crystal  space group  case  functional  remark  result
W₃MoO₁₂  #107  -2% biaxial strain parallel to (001)  PW91  doubtful: the gap is so narrow that the bands may be inverted  direction-averaged hole mass mh (harmonic mean) 1.552 m_e
CdZn2In2O6  R3m  -  r²SCAN  -  direction-averaged hole mass mh (harmonic mean) 0.803 m_e
BaSrO2  R-3m  -3% biaxial strain in the (0001) plane  WC  -  direction-averaged hole mass mh (harmonic mean) 1.101 m_e; E_strain 18.11 meV/atom; mean biaxial stress (tension positive) -5.383 GPa
BaTiO₂S  #6  under uniaxial strain of -1.6% in the [010] direction  PBEsol  -  direction-averaged hole mass mh (harmonic mean) 0.681 m_e
Li₂O (lithium oxide)  #225  -  r²SCAN  doubtful  direction-averaged hole mass mh (harmonic mean) 1.418 m_e
SnO2  Fd-3m  -  PBEsol  doubtful  direction-averaged hole mass mh (harmonic mean) 3.047 m_e
GaAl₄Sb₅  #44  uniaxially strained by +2% along [010], zero transverse strain  PBEsol  -  direction-averaged hole mass mh (harmonic mean) 0.134 m_e; E_strain 3.394 meV/atom; uniaxial normal stress (compression negative) 1.861 GPa
In₂GaP₃  #8  -0.5% biaxial strain parallel to (001)  GLLB-SC  -  direction-averaged hole mass mh (harmonic mean) 0.223 m_e
1T-hafnium disulfide  #164  -  LDA (VWN)  -  direction-averaged hole mass mh (harmonic mean) 0.615 m_e
Pb3ZrTi2O9  Cmm2  +2.25% shear strain between [010] and [100]  PBE  doubtful  direction-averaged hole mass mh (harmonic mean) 0.610 m_e
sinoite (disilicon dinitride oxide)  -  -1.6% biaxial strain parallel to (001)  PBEsol  doubtful  direction-averaged hole mass mh (harmonic mean) 3.485 m_e
monoclinic GaInO₃  #12  -  PBE  doubtful  direction-averaged hole mass mh (harmonic mean) 2.432 m_e